DFT results

Formula & Symmetry & System & Theory & Remark & Result \\
\hline
beta-Ga$_{2}$O$_{3}$ & - & Ga-site Ca (CaGa), charge 0, spin 1/2, on the Ga site with 6 O at a mean 2.00 Å, about C1 symmetry, nucleus: Ga with 6 O at 1.94 to 2.08 Å, 4.41 Å from the atom with the most spin & HSE06 & the isotropic part lacks core polarization & ⁶⁹Ga principal hyperfine coupling constant (smallest in magnitude) -6.98 MHz; ⁶⁹Ga principal hyperfine coupling constant (second largest in magnitude) -8.97 MHz; largest-magnitude principal value of the ⁶⁹Ga hyperfine tensor -9.23 MHz \\
Al1 Mo3 & Pm-3n & Cd solute, rich limits from the elemental reference phases or the onset of spontaneous vacancy formation, neglecting secondary compound phases & r²SCAN & this method missed its lab check; this route is in doubt & Mo-rich equilibrium activation enthalpy of diffusion via V_Mo, with its most stable site as the zero of energy 7.08 eV; Al-rich equilibrium activation enthalpy of diffusion via V_Mo, with its most stable site as the zero of energy 5.44 eV \\
V_O + 2 N (replacing 2 O beside the vacancy) near the a-InGaZnO$_{4}$/a-SiO$_{2}$ interface (model no. 2) & - & at a depth of 6.6 Å in amorphous InGaZnO$_{4}$ from interface 1 & HISS & one site in one model; shallow levels aren't counted; involves a charge at which two N have bonded as N2 or its anion; the defect moves or rebonds away from this site; includes a wider rearrangement of the stack & stable charge state at the VBM of amorphous InGaZnO$_{4}$ 6 e \\
interstitially incorporated O$_{2}$ molecule in underdense amorphous InGaZnO$_{4}$ (density 5.53 g cm⁻³) & - & averaged over sites bordering voids & HSE06 + transition-state theory with r2SCAN prefactors & a learned potential made the glass; not checked against measurements; it may sooner change its charge at most sites; a lower hop is often missed; one hop doesn't show how mobile it is & log10 of the hop frequency (s⁻¹) of O$_{2}$ over its lowest migration barrier at 100 °C, q = 0 -10.8; log10 of the hop frequency (s⁻¹) of O$_{2}$ over its lowest migration barrier at 250 °C, q = 0 -4.5; log10 of the hop frequency (s⁻¹) of O$_{2}$ over its lowest migration barrier at 400 °C, q = 0 -1.1 \\
otherwise hydrogen-terminated Si(001)-2×1 surface & - & reaction Ga(CH3)2* + H* → GaCH3* + CH4(g) (elimination from an adsorbed fragment; the group's CH3 leaves with the other site's H) at neighbouring atoms of two dimers in one row (Ge-Ga(CH3)2 and Ge-H), simulation box cross-sectional area: 2.36 nm2 & transition-state theory on HSE06-D3(BJ)//r2SCAN+rVV10 with a ωB97M-V cluster correction & not checked against measurements & base-10 logarithm of the rate constant in s⁻¹ for crossing the activation barrier at 400 °C -2.1; base-10 logarithm of the rate constant in s⁻¹ for crossing the activation barrier at 600 °C 1.3; base-10 logarithm of the rate constant in s⁻¹ for crossing the activation barrier at 800 °C 3.4; base-10 logarithm of the rate constant in s⁻¹ for crossing the activation barrier at 1000 °C 4.8 \\
bare Ni(111) & - & ordered monolayer of the carboxylic acid C12H25NO2 (R-COOH → RCOO* + ½ H2, R = 11-aminoundecyl), 5.5 molecules per nm², 2 per cell & rev-vdW-DF2 & not checked against measurements; uncertain by about 0.2 μB & Δμ$_{spin}$ of the ferromagnetic slab (coated − uncoated) 0.2 μB per molecule \\
one additional F atom incorporated in an amorphous Ru$_{70}$Ta$_{30}$ matrix & - & not ZPE-corrected, mean across cells & PBEsol on rescaled r2SCAN geometries & not checked against measurements; an unconverged hop may be higher; for H in metallic glasses such barriers are mostly above the measured ones; a learned potential made the glass & activation energy for permeation per atom relative to F$_{2}$ gas 0.33 eV \\
hydroxylated hexagonal La$_{2}$O$_{3}$(0001) (10.0 OH/nm²) & - & surface O atom (bonded to 5 La; 3.3 Å below the adsorbate-free surface's top heavy atom) beside the adsorbed product of the step O-AlCl2* + H2O → O-AlCl(OH)* + HCl (earlier: AlCl3 monomer binds at O-H and loses Cl as HCl), at a coverage of 0.83/nm² & PBEsol ΔSCF on r2SCAN+rVV10 geometries & its lab check passed, but had no case like this; one of several forms of this termination; the surface is metastable, as it has a lower form; the substrate's O line converged slowly; the product may have lower forms; a little less sure, as it converged slowly & ΔBE(O 1s) vs. the substrate peak -0.46 eV \\
diffusion of the interstitial N along the coincidence interface of C54 TiSi2(001) with Ta-terminated WC-type TaN(0001) & - & 7:19 surface cell match, 4.2° rotation, TaN strained by -1.2% and -1.8%, a < b < c setting & PBEsol & the same calculation in r2SCAN missed its lab check; an idealized interface; not relaxed in its magnetic state & defect segregation energy, E$_{seg}$, from the TiSi$_{2}$ bulk to the boundary (negative for attraction) -2.39 eV \\
intermediate species in Mo–O bond rupture via HF attack on MoO$_{2}$(OH)-OMoO$_{2}$OH (a molecular model of MoO$_{3}$) in aqueous medium & - & 2 further explicit waters, etchant at 1 mol/L, a path on which the metal first binds the new group; at this point: with the bond whole and a new group other than water on the metal & ωB97M-V/SMD//B3LYP-D4 & - & Wiberg bond order between the central Mo and the leaving O 0.66; intrinsic atomic orbital partial charge on the central molybdenum atom 1.92 e; intrinsic atomic orbital (IAO) charge of the departing oxygen -0.80 e; new-bond Mo–F Wiberg index 0.58 \\
a single Co adatom on two layers of pseudomorphic Pd on Mo(110) & - & - & r2SCAN+rVV10 & this method missed its lab check on metal adatoms; probably depends on the cell's size; the added element's arrangement is assumed & E$_{b}$ of the adatom relative to the free atom (negative = bound) -4.029 eV \\
GaAs(110), clean surface & - & band of the rock of CH3 bonded to Si (the highest in wavenumber of 3 such; 3 modes per cell) at the reacting site after the step SiMe3(NMe2) → SiMe3* + NMe2*, computational cell 1.4 nm² in area & PBEsol & not checked against measurements; the product may have lower forms & infrared intensity per cell for polarization perpendicular to the surface 48 km/mol \\
single Zn adatom on θ-TaN(0001) carrying a complete NH layer on the next N sites & - & unreacted adsorbed state & PBEsol & the same calculation in r2SCAN+rVV10 missed its lab check; an idealized termination & adatom binding energy E$_{b}$, free-atom reference (positive = bound) 0.13 eV \\
(2×2)-O/Ru(0001) (0.25 ML, hcp hollow) & - & C atom (in C4H11NSi; bonded to 3 H and C; 1.7 Å above the adsorbate-free surface's top heavy atom) of reacted SiH3(NEt2) (split into C4H11NSi (on O and Ru) and 2 × H (on Ru)), at a coverage of 0.99/nm² & RPBE ΔSCF on r2SCAN+rVV10 geometries & its lab check passed, but had no case like this; other products may be lower & C 1s BE (vs. E$_{F}$, one-point calibration to experiment) 284.48 eV \\
•Ga≡N3 defect near the interface of SiO$_{2}$ on polar-face GaN & - & 0.7 Å into the GaN from interface 1, the Ga face, (0001), of GaN against SiO2, total charge 0, reaction: among the atoms of Ga-H + H2O, a step that breaks Ga-H and O-H and forms Ga-O, Ga-H and H-H & r²SCAN & one path at one site in one model; a more direct path may be much lower; not checked against measurements & energy of the transition state with respect to a lone neutral passivated site and a free H$_{2}$O molecule -0.51 eV \\
(CH$_{3}$)$_{3}$CNH$_{2}$ adsorbed on Ir(111) with an Cl precoverage of 6.8 nm⁻² & - & slab area 1.03 × 10⁻¹⁴ cm² per cell & RPBE//rev-vdW-DF2 & the same calculation in rev-vdW-DF2 missed its lab check on clean surfaces & adsorption energy E$_{ads}$ (negative = bound) 0.28 eV; weakening of adsorption relative to the clean surface (positive if weaker) 0.70 eV \\